Simulation summary

Compound	Space group	System	Method	Remark	Result
amorphous In-Ga-Zn oxide (In:Ga:Zn = 2:1:2)	-	O atom (bonded to 1 Ga and 3 Zn; 3.50 Å from the defect) at interstitial H (charge +1; as a hydroxyl; nearest metals Zn at 2.5 Å, Zn at 2.6 Å, In at 2.8 Å, In at 2.8 Å and In at 3.2 Å)	DFT-r2SCAN	not checked against measurements; a learned potential made the glass; includes a lasting rearrangement of the glass; without the cell's charged background, about 0.2 eV higher per unit of positive charge; with the core hole its sign may differ	initial-state chemical shift of the O 1s binding energy from its mean in the defect-free film -0.13 eV; defect-induced initial-state shift in the O 1s binding energy of the same atom -0.18 eV
amorphous phase of In-Ga-Zn-O with 1:4:1 cation stoichiometry	-	O atom (bonded to 1 In, 1 Ga and 1 Zn at 1.83 to 2.06 Å), non-defective cell, melt-quench realization 7	HSE06 on r2SCAN geometries	such values missed their lab check; a learned potential made the glass	NQCC C_Q for ¹⁷O 5.16 MHz
heterostructure of monolayer HfS2 on polar monolayer CuGaP2Se6	-	√3×√3 supercell stacked on 1×1 with a 30° rotation, lattice mismatch taken up by the polar layer, whose dipole points away from the HfS2 on its side without Cu	HSE06-D3(BJ) on r2SCAN+rVV10 geometries	not checked against measurements	electrostatic potential difference (top vacuum minus bottom vacuum) -0.387 V
monoclinic hafnia	-	complex of substitutional lanthanum on the hafnium site and substitutional niobium on the hafnium site (La_Hf–Nb_Hf), in the q = 0 charge state	DFT-r2SCAN	such values missed their lab check, which had only other elements	ΔEB(Hf 4f) w.r.t. perfect bulk (initial-state approx., 1 atom, 2.8 Å from defect center) 0.09 eV
otherwise H-terminated Si(110)	-	reaction Si(SiH3)4(g) → Si(SiH3)3* + SiH3* (dissociative adsorption) at two bonded surface atoms (bare Si and bare Si), cell area 1.25 nm²	transition-state theory on HSE06-D3(BJ)//r2SCAN+rVV10	r2SCAN+rVV10 missed its lab check on barriers	common logarithm of the rate coefficient in s⁻¹ for reaction from the adsorbed state at T = 400 °C 8.2; common logarithm of the rate coefficient in s⁻¹ for reaction from the adsorbed state at T = 600 °C 9.2; common logarithm of the rate coefficient in s⁻¹ for reaction from the adsorbed state at T = 800 °C 9.8; common logarithm of the rate coefficient in s⁻¹ for reaction from the adsorbed state at T = 1000 °C 10.3
HfZrO4	Pc	C on O's site next to N on O's site, polar orthorhombic phase, Hf and Zr in alternate (001) planes, charge -1, at a 4-fold site of O and a 3-fold site of O, C1 symmetry	RPBE at r2SCAN's lattice	-	nitrogen–carbon bond distance in the defect center 1.514 angstrom
Ru2Al3	I4/mmm	Zn migration by the vacancy mechanism, on Ru's site, paired with a vacancy of Ru, rich limits set by the pure elements or spontaneous vacancies, ignoring other compounds	DFT-r2SCAN	this method missed its lab check; an upper bound; diffusion in real samples may be far faster	activation energy of diffusion with equilibrium vacancies, Ru-rich 5.60 eV; activation energy of diffusion with equilibrium vacancies, Al-rich 3.69 eV
an O vacancy near the interface of Al2O3 on In-terminated InP(001)	-	0.1 Å into the amorphous Al2O3 from interface 1, the upper cation-terminated (001) face of InP against Al2O3, at a site bonded to 1 Al + 2 In, Fermi level at the VBM of InP, against O2 molecules	DFT-r2SCAN	one site in one model; includes a wider rearrangement of the stack; not converged with the cell's size; a lower structure may be missing; not checked against measurements	defect formation energy in charge state +2 4.34 eV
bare Ge(100), with buckled dimers (p(2×2))	-	surface Ge atom (bonded to 3 Ge, and to Cl of the adsorbate; 0.5 Å below the adsorbate-free surface's top heavy atom) beside the adsorbed product of the step AlCl3 → AlCl2* + Cl*, coverage 0.78 per nm²	PBEsol ΔSCF on r2SCAN+rVV10 geometries	its lab check passed, but had no case like this; a 3p hole stands in for the 3d one; the product may have lower forms	EB(Ge 3d5/2) (adsorbate-free surface E_vac = 0, calibrated to one experimental line) 34.29 eV; ΔBE(Ge 3d5/2) vs. the substrate peak 0.47 eV
a-InGaZnO4 cooled at a rate of 3 × 10¹² K/s	-	Zn atom (bonded to 4 O; 3.39 Å from the defect) at an O vacancy with one H 2.2 Å away (charge -1; as H on metal; the missing O was bonded to 1 In, 1 Ga and 2 Zn; the metals nearest to the vacant site are Ga at 1.7 Å, Zn at 1.8 Å, Zn at 2.3 Å, In at 2.4 Å and Zn at 2.9 Å)	DFT-r2SCAN	such values missed their lab check; a learned potential made the glass; metals trap two of the electrons, and in HSE06 such forms are almost never as stable as charge +1	⁶⁷Zn quadrupole coupling constant (C_Q) -24.6 MHz; ηQ 0.69
adsorbate-free GaAs(110)	-	band of the symmetric C-H stretch of CH3 bonded to N (2 modes per cell) at the reacting site after the step SiMe3(NMe2) → SiMe3* + NMe2*, 1.4 nm² surface cell	DFT-PBEsol	not checked against measurements; the product may have lower forms	IR intensity per cell with the field normal to the surface 18 km/mol
dissociation of adsorbed SiH3Cl into adsorbed SiH3 and Cl on PF3-precovered Ni/Si-terminated NiSi(111) (2.6 PF3/nm²)	-	supercell area of 1.16 nm²	optB88-vdW//rev-vdW-DF2	the same calculation in rev-vdW-DF2 missed its lab check on clean surfaces' barriers; the clean surface was searched harder than the layer	difference in gas-referenced transition-state energy between the covered and clean surfaces (covered − clean) 0.02 eV
reaction Al(CH3CH(CH2)CH3)2(iPr-amd)* → Al(CH3CH(CH2)CH3)(iPr-amd)* + CH3CH(CH2)CH3* on Al-terminated NiAl(100)	-	iPr-amd: N,N'-diisopropylacetamidinate	r2SCAN+rVV10//rev-vdW-DF2	this method puts whole depositions too far uphill	reaction energy with each species adsorbed separately -1.32 eV
α-cristobalite SiO2(101) surface with 4.9 single silanol groups/nm²	-	reaction O-WF5* + HCOOH → O-WF4(O2CH)* + HF (co-reactant's ligand exchange; following O-H* + WF6 → O-WF5* + HF; the grafted W is bonded to one O of the surface), cell area 1.63 nm²	r2SCAN+rVV10	so low a frequency is only rough	lower limit on νi of the TS imaginary mode 119 1/cm
cristobalite-like germanium diselenide	No. 122	substitutional manganese on the germanium site (Mn_Ge), optimal growth conditions for doping, Mn at -1.79 eV and Ge at -0.51 eV on a chemical-potential scale where the pure elements are 0	r2SCAN+rVV10 with HSE06 band edges	not checked against measurements	defect formation energy ΔHD,q (q = +1, EF = EV) 1.13 eV; defect formation energy ΔHD,q (q = 0, EF = EV) 1.42 eV; defect formation energy ΔHD,q (q = -1, EF = EV) 2.20 eV; defect formation energy ΔHD,q (q = -2, EF = EV) 3.76 eV; defect formation energy ΔHD,q (q = -3, EF = EV) 6.42 eV; formation energy for EF in the middle of the band gap 1.01 eV
bilayer of GaSe-type GaInSe2 (Se-Ga-In-Se from the bottom) on SnSe2 in AbC BccB stacking	-	sites labeled bottom to top, uppercase for anions and lowercase for cations, strained to the same lattice parameter	rev-vdW-DF2	not checked against measurements	calculated band gap 0.45 eV